Computed values

According to optB88-vdW, Mn2Co2Ni2Au2N (space group Fmmm) (remark: doubtful: it includes the strain energy of another functional's geometry) has an energy of mixing ΔE_mix (reference states: Mn2Ni4Au2N and Mn2Co4Au2N, both in space group I4/mmm) of 8.638 meV/atom.